We ran B3LYP-D4/C-PCM with no outer waters on [VCl2(OH)(H2O)3]+ in water (doublet state, octahedral geometry) and found that its min. bond length (V-Cl) is 2.297 Å, its maximum V–Cl bond length is 2.305 Å, its V–OH bond length is 1.694 Å, its minimum V–O(H2O) bond distance is 2.006 Å and its max. vanadium–water bond length r(V–Ow) is 2.133 Å.